Cr4Mo5 (space group I4/mmm)
functional: HISS
density of states within about 0.4 eV of the Fermi level: 0.407 states/eV per atom

GaRhV6 (space group Pm-3), Ag_Rh, 1 in 4
functional: r2SCAN
density of states within about 0.4 eV of the Fermi level: 1.099 states/eV per atom

AlCu5AgPt (space group R3m), Li_Ag, 1 in 4
functional: PBEsol
density of states within about 0.4 eV of the Fermi level: 0.351 states/eV per atom

Ag7Pd2Ba3 (space group C2/m)
functional: PBEsol
density of states within about 0.4 eV of the Fermi level: 0.455 states/eV per atom